DFT results

At the r2SCAN level, S substituting for Se (next to 2 Bi, 3 In and 1 La) in LaIn2BiSe4 in P2/m (1 in 16) (remark: doubtful: the cells may differ in a second way, such as a distortion that only some of them made, so their differences needn't come from the stated change) shows a cell length b of 4.305 Å, a lattice constant c of 8.045 Å, an average distance from the dopant site to its 6 nearest neighbors of 3.021 Å and a volumetric strain based on volume per atom of 0.712 %.

According to WC, a (110)-oriented slab of CaHg (~10 Å thick, outermost Hg replaced by Zn) has a calculated energy band gap of 0.0 eV.

At the r2SCAN level, a neutral B interstitial in CaPt2 in P63/mmc (36-atom cell) shows a largest displacement magnitude among host-lattice atoms of 0.354 Å.

At the HSE06 level, O<sub>S</sub> (4-fold site) in monoclinic CaBiS<sub>2</sub>Br in C2/m (substitution level 1/12) shows a substitutional energy of -0.9 eV.